Computed values

| Formula | Space group | Method | Formation energy [eV/atom] |
|---|---|---|---|
| hexagonal GdNiAs | P63/mmc, No. 194 | r²SCAN | -1.1 |
| rhombohedral Sc4Zn3Si | R-3m, No. 166 | optPBE-vdW | -0.5 |
| orthorhombic Mg2Cd3ZnS6 | C222, No. 21 | r²SCAN | -1.1 |
| HfWSi2C4 | P3m1 | r²SCAN | 0.0 |
| monoclinic ScSb2SeS3Br | Cm, No. 8 | PBEsol | -0.9 |
| monoclinic BaSb2O6 | C2/m, No. 12 | PBEsol | -1.8 |
| Zr3Sn | P63/mmc | r2SCAN+rVV10 | -0.4 |
| tetragonal Ti2NbZn | I4/mmm, No. 139 | r2SCAN+SOC | -0.1 |
| BaCu2GeSe4 | I222 | OFR2 | -0.7 |
| BaCaAsF | P4/nmm | LDA | -2.4 |
| ZnCd2Hg3Te6 | P3m1 | r2SCAN+rVV10+SOC | -0.3 |
| orthorhombic Cu2CdSiS2Se2 | Fmm2, No. 42 | PBEsol | -0.5 |
| trigonal InGeSbTe3 | P3m1, No. 156 | r²SCAN | -0.1 |
| Ge3STe5 | P3m1 | r2SCAN+rVV10 | 0.1 |
| LiAuMoO4 | I-4 | BEEF-vdW | -1.6 |
| trigonal SrCa2As2 | P-3m1, No. 164 | PET-OMAD-S (machine-learned potential) | -1.2 |